Calculated properties

LaPbSbO6 (P312), +2% biaxial strain in the (11-20) plane | HSE06+BSE | refractive index n at 589 nm with electron-hole interaction: 2.105
InY2S (R-3m, rhombohedral) | r²SCAN+rVV10 | E_form: -1.49 eV atom⁻¹
AlGaPdRu (F-43m, cubic) | PBEsol | N(E) within ~0.2 eV of EF: 0.379 states/eV per atom | mean magnitude of the group velocity on the Fermi surface: 4.799 10⁵ m/s | VRH shear modulus G: 72.54 GPa | VRH Young's modulus: 194.1 GPa | second-order elastic constant C11: 256.6 GPa | second-order elastic constant C12: 170.3 GPa
CuAg2PS4 (I-4, tetragonal) | HSE06 | E_form: -0.32 eV atom⁻¹
Al2Ga2N3P (Cmm2, orthorhombic) | HSE06 | computed lowest direct bandgap: 0.869 eV
NbRhCo2Ni2 (Imm2) | PET-OMat-S (machine-learned potential) | atomic volume: 12.4 Å3/atom
PtLiRbF6 (P312, trigonal) | HSE06 | computed lowest direct bandgap: 5.020 eV
HfCo2Si2 (I4/mmm, tetragonal), +3% equibiaxial strain in (100), other strain components zero | r2SCAN | λe-ph: 0.253 | electronic MFP λe (T = 300 K): 8.938 nm
Sn2PtLaSi (I4mm, tetragonal) | LDA+U | computed band-gap energy: 0.00 eV
Al2In2Sb3As (R3m, rhombohedral) | r2SCAN | computed band-gap energy: 0.16 eV
NaGeAs (R3m, rhombohedral) | PBEsol on HSE06 bands with spin–orbit coupling (remark: doubtful) | basal-plane hole mobility at 300 K: 10.14 cm² V⁻¹ s⁻¹
TiAs (P-6m2, hexagonal) | r2SCAN | mass density: 5.799 g/cm³ | average nearest-neighbor distance: 2.616 Å | cell length a: 3.485 Å | c lattice constant: 3.343 Å | mean distance d_avg of the 6 nearest atoms from the As site: 2.616 Å
Al2CuTi (Imm2, orthorhombic), in the CoCuAl2 lattice | PBEsol | frequency of the lowest Γ-point optical mode (negative values denote imaginary frequencies): 217.7 cm⁻¹
Zn2SrGe2 (P-3m1, trigonal) | SG4 | N(E) within ~0.2 eV of EF: 0.486 states/eV per atom
ordered ZnS0.5Se0.5 (P-4m2, tetragonal), (001) biaxial strain, ε = +0.8% | r2SCAN | atomic volume: 21.2 Å3/atom
Ti2Cd (Fmmm) | r²SCAN+SOC | N(E) within ~0.4 eV of EF: 0.680 states/eV per atom
CoB (Cmcm), +1.12% shear strain between [010] and [100] | PBEsol | computed band-gap energy: 0.00 eV; vs measured: unstrained CoB (Pnma): band gap 0 eV (a metal, no gap)
NbTaO2Br4I2 (Cm, monoclinic) | r²SCAN+D3(BJ) | direction-averaged hole mass mh (harmonic mean): 1.414 m_e | maximum zone-centre phonon frequency ω_max of the modelled cell: 412.9 cm⁻¹
Ir4P4Te3S (R3, rhombohedral) | PBEsol (remark: without LO-TO splitting) | ω_max(Γ): 407 cm⁻¹
GaRbH4 (F-43m, cubic), (111) biaxial strain, ε = +1% | HSE06+BSE | binding energy of the first direct exciton: 1.296 eV | optical gap (lowest bright exciton): 5.060 eV | refractive index n at 589 nm with electron-hole interaction: 1.836
HgCa2NSb (P4/mmm, tetragonal) | HSE12 | B0: 67 GPa
ZnRb4Sb2 (R-3m, rhombohedral), in the K4ZnSb2 lattice | HSE06 | computed lowest direct bandgap: 1.670 eV
AlB2N3 (P-4m2, tetragonal), (001) biaxial strain, ε = +1.5% | HSE06 | cell length a: 2.740 Å | c lattice constant: 11.74 Å | mass density: 3.415 g/cm³ | average nearest-neighbor distance: 1.669 Å | shortest bond length from Al to its first coordination sphere: 1.817 Å | distance from aluminum to the furthest atom in its first coordination sphere: 1.826 Å
Ga2NiS4 (C2/m, monoclinic), uniaxial strain ε = -1.5% along [010] | r²SCAN+rVV10 | atomic volume: 19.3 Å3/atom